Calculated properties

We ran HSE06 ΔSCF on r2SCAN geometries on a Ga atom (with a share of the trapped electrons; neighbours O at 1.87, 1.89 and 1.92 Å; nearest metal Zn at 2.46 Å; 3.07 Å from the defect) at interstitial H (charge -1; as a hydroxyl; nearest metals Zn at 2.7 Å, In at 2.7 Å, Ga at 3.0 Å, Ga at 3.1 Å and In at 3.2 Å) in reduced-density amorphous InGaZnO4 (ρ = 5.24 g cm⁻³) (remark: not checked against measurements; a learned potential made the glass; metals trap two of the electrons, and in HSE06 such forms are almost never as stable as charge +1; includes a lasting rearrangement of the glass; without the cell's charged background, about 0.2 eV higher per unit of positive charge) and found that its Ga 2p XPS binding energy shift vs. the mean over Ga atoms in the defect-free film is -0.27 eV.
We ran HSE06 ΔSCF on r2SCAN geometries on a Ga atom (neighbours O at 1.89, 1.92, 2.01 and 2.07 Å; H at 1.57 Å; nearest metal Ga at 2.92 Å; 1.57 Å from the defect) at an O vacancy holding one H (charge -1; as H on metal; the missing O was bonded to 3 Ga; nearest metals Ga at 1.7 Å, Ga at 1.9 Å, Ga at 2.2 Å, Ga at 2.7 Å and Ga at 3.2 Å) in amorphous Ga2O3 (remark: not checked against measurements; a learned potential made the glass; metals trap two of the electrons, and in HSE06 such forms are almost never as stable as charge +1; without the cell's charged background, about 0.2 eV higher per unit of positive charge) and found that its Ga 2p XPS binding energy shift vs. the mean over Ga atoms in the defect-free film is -0.10 eV.